| formula | case | method | remark | Ga 1s binding energy shift without final-state effects, relative to the Ga average in the defect-free film [eV] | initial-state contribution to the Ga 1s binding energy shift, referenced to the same atom with no defect present [eV] |
|---|---|---|---|---|---|
| InGaZnO4 (amorphous) | Ga atom (bonded to 4 O; 3.34 Å from the defect) at interstitial H (charge -1; as H on metal; nearest metals Ga at 1.7 Å, Zn at 1.7 Å, Zn at 2.7 Å, Ga at 3.3 Å and Ga at 3.3 Å) | r2SCAN | not checked against measurements; a learned potential made the glass; usually not the lowest form at this charge; includes a lasting rearrangement of the glass; without the cell's charged background, about 0.2 eV higher per unit of positive charge; with the core hole its sign may differ | -0.16 | -0.11 |
| amorphous In-Ga-Zn oxide (In:Ga:Zn = 1:2:1) | Ga atom (bonded to 4 O; 3.22 Å from the defect) at interstitial H (charge -1; as H on metal; nearest metals Ga at 1.6 Å, Zn at 2.1 Å, In at 2.8 Å, Zn at 3.0 Å and Zn at 3.2 Å) | r2SCAN | not checked against measurements; a learned potential made the glass; usually not the lowest form at this charge; without the cell's charged background, about 0.2 eV higher per unit of positive charge; with the core hole its sign may differ | 0.12 | -0.19 |
| In-Ga-O in the amorphous phase (In:Ga at. ratio 1:5) | Ga atom (neighbours O at 1.81, 1.84 and 1.87 Å; H at 1.57 Å; nearest metal Ga at 2.94 Å; 1.57 Å from the defect) at interstitial H (charge -1; as H on metal; nearest metals Ga at 1.6 Å, Ga at 2.3 Å, Ga at 2.4 Å, Ga at 2.9 Å and In at 3.2 Å) | r2SCAN | not checked against measurements; a learned potential made the glass; usually not the lowest form at this charge; without the cell's charged background, about 0.2 eV higher per unit of positive charge; with the core hole its sign may differ | -0.21 | 0.27 |
| In-Ga-O in the amorphous phase (In:Ga at. ratio 2:1) | Ga atom (bonded to 5 O; 2.98 Å from the defect) at an O vacancy holding one H (charge -1; as H on metal; the missing O was bonded to 2 In and 1 Ga; nearest metals Ga at 1.9 Å, In at 2.1 Å, In at 2.3 Å, In at 3.2 Å and Ga at 3.3 Å) | r2SCAN | not checked against measurements; a learned potential made the glass; metals trap two of the electrons, and in HSE06 such forms are almost never as stable as charge +1; without the cell's charged background, about 0.2 eV higher per unit of positive charge; with the core hole its sign may differ | -0.01 | -0.27 |
| Ga-Zn-O in the amorphous phase (Ga:Zn at. ratio 5:1) | Ga atom (bonded to 4 O; 2.45 Å from the defect) at interstitial H (charge +1; as a hydroxyl; nearest metals Ga at 2.4 Å, Ga at 2.4 Å, Ga at 2.5 Å, Ga at 2.9 Å and Zn at 3.1 Å) | r2SCAN | not checked against measurements; a learned potential made the glass; without the cell's charged background, about 0.2 eV higher per unit of positive charge; with the core hole its sign may differ | -0.11 | 0.17 |
| Ga2O3 (amorphous) | Ga atom (with a share of the trapped electrons; neighbours O at 1.83, 1.89 and 1.95 Å; nearest metal Ga at 2.52 Å; 1.42 Å from the defect) at an O vacancy (charge 0; the missing O was bonded to 3 Ga; nearest metals Ga at 1.4 Å, Ga at 1.8 Å, Ga at 2.2 Å, Ga at 2.8 Å and Ga at 3.0 Å) | r2SCAN | not checked against measurements; a learned potential made the glass; with the core hole its sign may differ | 0.24 | 0.04 |
| amorphous In-Ga oxide (In:Ga = 1:2) | Ga atom (bonded to 4 O; 3.59 Å from the defect) at interstitial H (charge -1; as H on metal; nearest metals Ga at 1.6 Å, In at 2.5 Å, Ga at 2.7 Å, Ga at 2.8 Å and In at 3.5 Å) | r2SCAN | not checked against measurements; a learned potential made the glass; usually not the lowest form at this charge; includes a lasting rearrangement of the glass; without the cell's charged background, about 0.2 eV higher per unit of positive charge; with the core hole its sign may differ | -0.35 | -0.04 |
| amorphous indium gallium zinc oxide with an atomic ratio of In:Ga:Zn = 2:3:1 | Ga atom (bonded to 5 O; 3.83 Å from the defect) at an O vacancy holding one H (charge +1; as H on metal; the missing O was bonded to 2 In and 2 Ga; nearest metals In at 2.1 Å, Ga at 2.2 Å, Ga at 2.4 Å, In at 2.5 Å and Zn at 2.9 Å) | r2SCAN | not checked against measurements; a learned potential made the glass; without the cell's charged background, about 0.2 eV higher per unit of positive charge; with the core hole its sign may differ | 0.03 | 0.06 |
| Ga-Zn-O in the amorphous phase (Ga:Zn at. ratio 1:1) | Ga atom (bonded to 4 O; 3.95 Å from the defect) at interstitial H (charge -1; as H on metal; nearest metals Zn at 1.7 Å, Zn at 1.7 Å, Ga at 2.6 Å, Ga at 3.0 Å and Zn at 3.4 Å) | r2SCAN | not checked against measurements; a learned potential made the glass; the structure isn't a minimum in HSE06; usually not the lowest form at this charge; without the cell's charged background, about 0.2 eV higher per unit of positive charge; with the core hole its sign may differ | -0.34 | 0.06 |
| amorphous indium gallium zinc oxide with an atomic ratio of In:Ga:Zn = 3:2:1 | Ga atom (bonded to 5 O; 3.84 Å from the defect) at an O vacancy holding two H (charge 0; as two H on metals; the missing O was bonded to 2 In, 1 Ga and 1 Zn; nearest metals Zn at 1.7 Å, Ga at 2.0 Å, In at 2.8 Å, In at 2.8 Å and In at 3.2 Å) | r2SCAN | not checked against measurements; a learned potential made the glass; includes a lasting rearrangement of the glass; with the core hole its sign may differ | -0.09 | -0.04 |
| amorphous indium gallium zinc oxide with an atomic ratio of In:Ga:Zn = 2:1:3 | Ga atom (bonded to 4 O; 3.07 Å from the defect) at interstitial H (charge -1; as a hydroxyl; nearest metals Zn at 2.4 Å, Ga at 2.4 Å, Zn at 2.4 Å, Zn at 2.7 Å and Ga at 3.1 Å) | r2SCAN | not checked against measurements; a learned potential made the glass; it may ionize in a larger cell; metals trap two of the electrons, and in HSE06 such forms are almost never as stable as charge +1; without the cell's charged background, about 0.2 eV higher per unit of positive charge; with the core hole its sign may differ | 0.32 | 0.34 |
| Ga-Zn-O in the amorphous phase (Ga:Zn at. ratio 2:1) | Ga atom (bonded to 4 O; 2.96 Å from the defect) at interstitial H (charge -1; as H on metal; nearest metals Zn at 1.6 Å, Zn at 1.7 Å, Zn at 2.8 Å, Ga at 3.0 Å and Zn at 3.1 Å) | r2SCAN | not checked against measurements; a learned potential made the glass; usually not the lowest form at this charge; without the cell's charged background, about 0.2 eV higher per unit of positive charge; with the core hole its sign may differ | -0.02 | 0.05 |
| amorphous In-Ga-Zn oxide (In:Ga:Zn = 10:1:1) | Ga atom (with a share of the trapped electrons; neighbours O at 1.89, 1.94, 1.98 and 2.06 Å; nearest metal In at 2.71 Å; 2.72 Å from the defect) at an O vacancy holding one H (charge -1; as H on metal; the missing O was bonded to 4 In; nearest metals In at 2.0 Å, In at 2.5 Å, In at 2.5 Å, Ga at 2.7 Å and In at 3.2 Å) | r2SCAN | not checked against measurements; a learned potential made the glass; it may ionize in a larger cell; metals trap two of the electrons, and in HSE06 such forms are almost never as stable as charge +1; includes a lasting rearrangement of the glass; without the cell's charged background, about 0.2 eV higher per unit of positive charge; with the core hole its sign may differ | 0.23 | 0.18 |
| Ga-Zn-O in the amorphous phase (Ga:Zn at. ratio 1:2) | Ga atom (bonded to 4 O; 2.63 Å from the defect) at interstitial H (charge -1; as H on metal; nearest metals Ga at 1.7 Å, Zn at 1.7 Å, Ga at 2.6 Å, Zn at 2.9 Å and Zn at 3.3 Å) | r2SCAN | not checked against measurements; a learned potential made the glass; usually not the lowest form at this charge; without the cell's charged background, about 0.2 eV higher per unit of positive charge; with the core hole its sign may differ | -0.37 | 0.11 |
| In-Ga-O in the amorphous phase (In:Ga at. ratio 1:1) | Ga atom (bonded to 4 O; to 5 O without the defect; 2.36 Å from the defect) at an O vacancy with one H 3.0 Å away (charge +1; as H on metal; the missing O was bonded to 2 In and 2 Ga; the metals nearest to the vacant site are In at 2.2 Å, Ga at 2.4 Å, Ga at 2.4 Å, In at 2.8 Å and Ga at 3.4 Å) | r2SCAN | not checked against measurements; a learned potential made the glass; without the cell's charged background, about 0.2 eV higher per unit of positive charge; with the core hole its sign may differ | 0.14 | 0.00 |
| amorphous indium gallium zinc oxide with an atomic ratio of In:Ga:Zn = 1:4:1 | Ga atom (bonded to 3 O and 1 H; to 4 O without the defect; 1.80 Å from the defect) at an O vacancy holding one H (charge +1; as H on metal; the missing O was bonded to 2 Ga and 1 Zn; nearest metals Ga at 1.9 Å, Ga at 1.9 Å, Zn at 2.3 Å, Zn at 3.6 Å and Zn at 3.7 Å) | r2SCAN | not checked against measurements; a learned potential made the glass; without the cell's charged background, about 0.2 eV higher per unit of positive charge; with the core hole its sign may differ | 0.60 | 0.81 |